Calculated properties

Within HSE06 on r2SCAN geometries, an O atom (bonded to 1 In, 1 Ga and 3 Zn; 3.32 Å from the defect) at an O vacancy (charge +2; the missing O was bonded to 1 Ga and 3 Zn; nearest metals Zn at 2.1 Å, Zn at 2.6 Å, Zn at 2.7 Å, Ga at 2.9 Å and In at 3.5 Å) in glassy InGaZnO4 (remark: such values missed their lab check; a learned potential made the glass) is found to have a ¹⁷O quadrupolar coupling constant C_Q of -3.66 MHz.
An O atom (bonded to 2 In, 1 Ga and 1 Zn; 2.78 Å from the defect) at interstitial H (charge -1; as H on metal; nearest metals In at 1.9 Å, In at 2.1 Å, Ga at 2.2 Å, Zn at 3.0 Å and Zn at 3.1 Å) in a-InGaZnO (In:Ga:Zn = 5:1:3) was studied in LAK on r2SCAN geometries (remark: such values missed their lab check; a learned potential made the glass; usually not the lowest form at this charge), where its ¹⁷O quadrupolar coupling constant C_Q equals 2.12 MHz.
Within r2SCAN with semicore states, an O atom (bonded to 4 In at 2.11 to 2.24 Å) in a-InGaZnO (In:Ga:Zn = 10:1:1) (pristine, quenched model 2) (remark: such values missed their lab check; a learned potential made the glass) is found to have a ¹⁷O quadrupolar coupling constant C_Q of 1.55 MHz.
An O atom (bonded to 1 In and 2 Ga; 2.72 Å from the defect) at an O vacancy holding one H (charge -1; as H on metal; the missing O was bonded to 3 In; nearest metals In at 1.7 Å, In at 1.9 Å, In at 2.4 Å, Ga at 3.4 Å and In at 3.4 Å) in amorphous In-Ga-O with In:Ga = 1:1 was studied in HSE06 on r2SCAN geometries (remark: such values missed their lab check; a learned potential made the glass; metals trap two of the electrons, and in HSE06 such forms are almost never as stable as charge +1), where its ¹⁷O quadrupolar coupling constant C_Q equals 5.11 MHz.
An O atom (bonded to 1 In, 1 Ga and 1 Zn at 1.85 to 2.11 Å) in a-InGaZnO (In:Ga:Zn = 2:1:1) (pristine, quenched model 2) was studied in HSE06 on r2SCAN geometries (remark: such values missed their lab check; a learned potential made the glass), where its ¹⁷O quadrupolar coupling constant C_Q equals 5.41 MHz.